Simulation summary

formula	space group	system	method	surface energy γ [J m⁻²]
Ca3 In2 P4	Pnnm	(100) facet, a half-occupied layer of Ca termination above In	DFT-r2SCAN	0.6
Hf4NbC4	I4/m	(110) surface, ending in half a plane of Nb over HfC	DFT-r2SCAN	2.7
NZP-type CaZr4(PO4)6	-	(01-12) facet, P termination above O	DFT-r2SCAN	1.8
C3 Nb2 Zr2	C2/m	(20-1) facet, Zr termination above C	DFT-r2SCAN	2.8
SrFeP2O7	P21/c	(001) surface, ending in O over Sr	r2SCAN+U	0.8
Cu1 In1 Ti1	Cmcm	(010) facet, TiIn termination above Cu	DFT-r2SCAN	1.3
Ba4 O1 P2	I4/mmm	(101) facet, a half-occupied layer of BaO termination above Ba	r2SCAN+rVV10	0.6
Ag2 Ca3 Zn1	P4/mmm	(103) facet, Ag2 Ca3 Zn1 termination above Ag2 Ca3 Zn1	DFT-r2SCAN	0.7
α-Na2UO4	-	(010) facet, NaO termination above O	DFT-r2SCAN	0.5
rock-salt LaTe	Fm-3m	(100) facet, LaTe termination above LaTe	r2SCAN+rVV10	0.6
Mo1 Ru3	Pmmn	(001) facet, 2 Ru termination above MoRu	DFT-r2SCAN	2.7
TiCoAs	Pnma	(100) surface, ending in Ti over Co	DFT-r2SCAN	2.3